First-principles data

## SrAuAs (space group P6_3/mmc)
HSE06 results
calculated band gap: 0.0 eV

## NbFeNi2 (space group I4/mmm)
r2SCAN results
log moment slope with log volume: 1.13
hydrostatic bulk modulus: 200 GPa

## Sc2(SeO3)2(SeO4) (space group P21/c)
r2SCAN results
distance to the next valence band: 0.00 eV

## Cs2AgAuH6 (space group I4/mmm)
r2SCAN results
electrons per atom (filled shells, Cs 5p): 6.0
band centre from the valence band top (filled shells, Cs 5p): -7.90 eV
electrons per atom (filled shells, Ag 4d): 9.8
band centre from the valence band top (filled shells, Ag 4d): -2.82 eV
electrons per atom (filled shells, Au 5d): 9.5
band centre from the valence band top (filled shells, Au 5d): -4.09 eV

## Ho5Rh3 (space group P6_3/mcm)
r2SCAN results
remark: 4f levels left out
calculated band gap: 0.0 eV

## Ag5CrCl8 (space group Cmmm)
r²SCAN+U results
net moment: 0.0 μB/atom

## Pd3PtSb (space group C2/m)
r2SCAN results
resistivity times mean free path along worst axis: 20.3 ×10⁻¹⁶ Ω m²

## ScTi2GaC (space group P4/mmm)
r2SCAN results
mean interband ε2 from 800 to 2500 nm: 9.9

## Li4CrSiO6 (space group C2)
r²SCAN+U results
volume: 8 Å³/atom

## MgSeF6 (space group P2_1/c)
r2SCAN results
gap slope with pressure: 53.1 meV/GPa
calculated gap slope with log volume: -1.35 eV
calculated least direct gap slope with log volume: -0.89 eV
hydrostatic bulk modulus: 25.5 GPa

## ScZr3Sn2C2 (space group P3m1)
r2SCAN results
states at the Fermi level: 0.36 per eV per atom

## TlNiRhCl6 (space group P312)
r²SCAN+U+rVV10 results
band centre from the valence band top (filled shells, Rh 4d): -2.09 eV
electrons per atom (filled shells, Cl 3p): 5.4
band centre from the valence band top (filled shells, Cl 3p): -2.79 eV

## Ni12Al3Sn (space group P4/mmm)
r2SCAN results
states at the Fermi level per eV per atom of its element (Ni 3d): 0.62
states at the Fermi level per eV per atom of its element (Al 3p): 0.14
states at the Fermi level per eV per atom of its element (Sn 5s): 0.070
states at the Fermi level per eV per atom of its element (Sn 5p): 0.17

## RbK3Ag2As2 (space group Pm)
r²SCAN+rVV10 shifted to the HSE06 gap results
refractive index at long wavelengths: 2.57
electronic permittivity: 6.63
refractive index at 589 nm: 3.24
birefringence at long wavelengths: 0.421
birefringence at 589 nm: 0.976
onset of direct absorption at 1 per μm: 2.15 eV

## TlBaClF4 (space group C2/m)
r²SCAN + SOC results
valence spin splitting: 0.00 meV
valence spin splitting coefficient α: 0.00 eV Å
conduction spin splitting: 0.00 meV
conduction spin splitting coefficient α: 0.00 eV Å

## C10H17NO6 (space group P2_1)
r²SCAN+rVV10 results
field gradient Vzz (N): -6.60 ×10²¹ V/m²
field gradient's asymmetry (N): 0.40
quadrupole coupling size (N): 3.26 MHz
highest NQR line (N): 2.78 MHz